DFT results

Compound; System; Functional; Remark; Result
bare p(2×2)-reconstructed Si(100) with tilted dimers; reaction Si(OEt)4 → Si(OEt)3* + OEt* (dissociative adsorption), A_cell = 1.18 nm²; RPBE//r2SCAN+rVV10; r2SCAN+rVV10 missed its lab check on barriers; "activation energy from the adsorbed state 0.10 eV; TS energy relative to isolated reactants 0.32 eV; reverse activation barrier E_a,r 0.97 eV; overall ΔE‡ (greatest rise from any state to any that follows it) 0.32 eV"
(101) face of α-cristobalite (SiO2) bearing 4.9 single silanols (≡Si–OH) per square nanometre; reaction O-H* + AlMe2Cl → O-AlMe2* + HCl (first ligand exchange), A_cell = 1.63 nm²; rev-vdW-DF2//r2SCAN+rVV10; r2SCAN+rVV10 missed its lab check on barriers; "forward barrier, largest rise from a minimum to a saddle point 0.59 eV; TS energy relative to isolated reactants -0.70 eV; E_a,rev from an intermediate 0.49 eV; overall barrier height including desorption, max(E_j − E_i) over all states i and later states j 0.60 eV"
clean InAs(110); reaction AlMe3 → AlMe2* + Me* (dissociative adsorption), in-plane supercell area 1.57 nm²; ωB97M-V//r2SCAN+rVV10; r2SCAN+rVV10 missed its lab check on barriers; "activation energy from the adsorbed state 0.43 eV; E_TS relative to separated reactants -0.79 eV; reverse activation barrier E_a(rev) 0.38 eV"
H-terminated InN(0001) apart from the reaction site; "reaction H2(g) + C2H5* → H* + C2H6(g) (exchange with a surface group; the molecule's H atom bonds to the surface group's C atom, and the rest of the molecule stays on the surface) at a surface In atom, 0.75 ML H coverage, H on an adjacent In, 1.30 nm² surface cell"; HSE06-D3(BJ)//r2SCAN+rVV10; not checked against measurements; "activation energy from the adsorbed state 1.01 eV; E_TS relative to separated reactants 0.81 eV; reverse reaction barrier relative to the adsorbed product state 1.46 eV"
clean GaAs(110) surface; "etch step *AsH2 + *AsH → *As + AsH3(g) (AsH3 forming from AsH2 and a neighbouring AsH; once the site has reacted with 3 HF), A_cell = 1.35 nm²"; HSE06-D3(BJ)//r2SCAN+rVV10; "not checked against measurements; a higher saddle may lie on the way; the initial surface may have a lower form; the reference surface relaxed to a lower form; the saddle covers only a later part of the step"; E_a 1.68 eV
hydroxylated monoclinic HfO2(-111), with 2.3 terminal OH and 2.3 bridging OH per nm²; reaction O-H* + SiH2(NEt2)2 → O-SiH2(NEt2)* + HNEt2 (first ligand exchange), 1.31 nm² cell; RPBE//r2SCAN+rVV10; "r2SCAN+rVV10 missed its lab check on barriers; a barrierless path may exist; a higher saddle may lie on the way; a lower path may exist; the reference surface relaxed to a lower form"; ΔE‡ (largest minimum-to-saddle-point energy rise) 0.55 eV
MgF2(110) slab; ligand transfer F* + Ga(NMe2)3 → NMe2* + GaF(NMe2)2, which hands NMe2 to a top Mg atom (originally bonded to 5 F), 1.58 nm² slab cell; r2SCAN+rVV10; "this method missed its lab check on barriers; a higher saddle may lie on the way; a lower path may exist"; "activation energy from the adsorbed state 1.90 eV; transition state energy with respect to the separated reactants -0.39 eV; activation energy of the reverse reaction, measured from the adsorbed products 0.15 eV; highest overall barrier between any state and a later state, with the desorption step counted 4.05 eV"
LiF(100) slab; ligand transfer F* + SiCl2(CH3)2 → Cl* + SiFCl(CH3)2, which hands Cl to a top Li atom (originally bonded to 5 F), 1.18 nm² slab cell; RPBE//r2SCAN+rVV10; "r2SCAN+rVV10 missed its lab check on barriers; a lower path may exist"; "activation energy from the adsorbed state 1.14 eV; transition state energy with respect to the separated reactants 1.38 eV; activation energy of the reverse reaction, measured from the adsorbed products 0.34 eV"